Calculated properties

An O atom (bonded to 1 Ga and 3 Zn; 3.60 Å from the defect) at interstitial H (charge +1; as a hydroxyl; nearest metals Zn at 2.4 Å, Zn at 2.4 Å, Zn at 2.5 Å, Ga at 2.6 Å and Ga at 2.7 Å) in a-GaZnO (Ga:Zn = 1:1) was studied in LAK on r2SCAN geometries (remark: such values missed their lab check; a learned potential made the glass; includes a lasting rearrangement of the glass), where its oxygen-17 quadrupolar coupling C_Q equals 1.65 MHz.
The reaction [C2H3O2]* + CoCp2 → C5H5* + [C2H3O2]Co(C5H5) (CoCp2 = bis(cyclopentadienyl)cobalt) at a full inhibitor layer of acetic acid (bound by AcOH + OH* → C2H3O2* + H2O; 3.4 per nm²) on amorphous SiO2 surface bearing 4.1 OH groups per nm² (surface cell area 1.45 nm²) was studied in r2SCAN+rVV10 (remark: not checked against measurements; a higher saddle may lie on the way; from a constrained structure, not a true saddle; one patch of a glass that a learned potential made; the slab has a lower form), where its TS energy relative to separated reactants equals 0.94 eV and its energy barrier with respect to the adsorbed state equals 1.55 eV.
A lead substitutional on silicon in beta-Si3N4 (net magnetization 0 μB (q = 0), 1 μB (q = -1)) was studied in r2SCAN meta-GGA (remark: one charge is never the lowest (negative U)), where its mass-weighted structural difference ΔQ = (Σ m_i ΔR_i²)^½ between charge states 0 and -1 equals 1.73 amu^½ Å and its peak atomic displacement for the 0/-1 charge-state pair equals 0.17 Å.
Within rev-vdW-DF2, a substitutional In impurity at a lattice site 4.4 Å beneath the (110) surface of W is found to have a Δz of In from the topmost clean-surface atoms (positive outward) of -4.41 Å, an off-site displacement of In of 0.01 Å, an In–W NN distance of 2.81 Å, an In Bader charge of 0.09 e and a maximum displacement of the host atoms of 0.09 Å.
Within harmonic transition-state theory on rev-vdW-DF2, the loss of one O atom from adsorbed HCO to the Al/Rh-terminated RhAl(110) surface, leaving CH* and O* (remark: this method missed its lab check on barriers) is found to have a log₁₀ of the forward rate constant k_f (s⁻¹) at 200 °C of 1.9, a log₁₀ of the forward rate constant k_f (s⁻¹) at 300 °C of 3.8, a log₁₀ of the forward rate constant k_f (s⁻¹) at 400 °C of 5.1 and a log10 of the site-normalized backward rate constant in s⁻¹ at unit coverages, 300 °C of 2.0.
Within harmonic transition-state theory on optB88-vdW//rev-vdW-DF2, the surface reaction CH3CH(CH3)NC(CH3)NC(CH3)2O_ads → CH3CH(CH3)NC(CH3)N_ads + CH3C(CH3)O_ads over Cu(111) (remark: the same calculation in rev-vdW-DF2 missed its lab check on barriers) is found to have a log₁₀ of the forward rate constant k_f (s⁻¹) at 200 °C of 5.9, a log₁₀ of the forward rate constant k_f (s⁻¹) at 300 °C of 7.3, a log₁₀ of the forward rate constant k_f (s⁻¹) at 400 °C of 8.2 and a log10 of the site-normalized backward rate constant in s⁻¹ at unit coverages, 300 °C of 6.1.
A Zn atom (bonded to 4 O; 3.03 Å from the defect) (the higher in coupling of 2 such) at an O vacancy holding two H (charge 0; as two H on metals; the missing O was bonded to 2 Ga and 1 Zn; nearest metals Ga at 1.7 Å, Zn at 1.9 Å, Ga at 2.9 Å, Zn at 3.4 Å and Zn at 3.6 Å) in a-GaZnO (Ga:Zn = 1:5) was studied in LAK on r2SCAN geometries (remark: such values missed their lab check; a learned potential made the glass; includes a lasting rearrangement of the glass), where its ⁶⁷Zn quadrupolar coupling constant C_Q equals -17.5 MHz.
Within HSE06 + Boltzmann transport with a constant mean free path, Sc3NiSi3 (space group C2/m) (r2SCAN cell and atomic positions, with c > a > b) (remark: not checked against measurements) is found to have a transverse ordinary magnetoresistance Δρ/ρ_0 (three-axis mean, B × mean free path = 100 T·nm) of 1.7 %, a transverse ordinary magnetoresistance Δρ/ρ_0 (three-axis mean, B × mean free path = 1000 T·nm) of 44 %, a longitudinal orbital MR ratio [ρ(B) − ρ(0)]/ρ(0) at Bℓ = 100 T nm, three-axis mean of 1.0 % and a longitudinal orbital MR ratio [ρ(B) − ρ(0)]/ρ(0) at Bℓ = 1000 T nm, three-axis mean of 26 %.